Q: What does r2SCAN meta-GGA give for NaZnAl2N3 (space group Pbca)?
A: The computed smallest direct gap is 2.52 eV.

Task: estimate the HSE06 hybrid DFT result for monoclinic Fe2(P2O7)Cl2 (space group C2, no. 5).
Answer: computed smallest direct gap 3.71 eV, D_calc 2.38 g/cm3 and energy relative to the most stable decomposition products 3 meV/atom

Task: estimate the r2SCAN+rVV10 result for orthorhombic K2SiAs2 (space group Ibam, no. 72).
Answer: computed smallest direct gap 1.61 eV

Task: estimate the HSE06 hybrid DFT result for triclinic W3Se5S5 (space group P1, no. 1).
Answer: computed smallest direct gap 2.12 eV

Task: estimate the HSE06 hybrid DFT result for triclinic LiLa4MoTc2O12 (space group P-1, no. 2).
Answer: computed smallest direct gap 2.05 eV, D_calc 6.87 g/cm3 and energy relative to the most stable decomposition products 13 meV/atom

Task: estimate the HSE06 hybrid DFT result for MnGeSb2 (space group I-42d).
Answer: computed smallest direct gap 1.51 eV and computed E_g (with SOC) 0.92 eV

Task: estimate the HSE06 hybrid DFT result for Y4Zr3O12 (space group P-1).
Answer: computed smallest direct gap 5.96 eV and computed E_g (with SOC) 5.83 eV

Task: estimate the HSE06 hybrid DFT result for CuAs2 (space group P21/c).
Answer: computed smallest direct gap 1.25 eV, computed E_g (with SOC) 1.13 eV, D_calc 6.01 g/cm3 and energy relative to the most stable decomposition products -19 meV/atom
Experimentally, it has a density of 5.97 g/cm³ (paxite, calculated from X-ray cell).

Q: What does r2SCAN+rVV10 give for monoclinic Zn2Sn2As3P (space group Pc, no. 7)?
A: The computed smallest direct gap is 0.62 eV.

Q: What does HSE06 hybrid DFT give for Zr(HPO4)F2 (space group C2/m)?
A: The computed smallest direct gap is 6.55 eV.

Q: What does r2SCAN+rVV10 give for orthorhombic LaYGa2O6 (space group Pmn2_1, no. 31)?
A: The computed smallest direct gap is 4.71 eV.

Task: estimate the r2SCAN+rVV10 result for monoclinic BiB2Se6 (space group P2/c, no. 13).
Answer: computed smallest direct gap 1.22 eV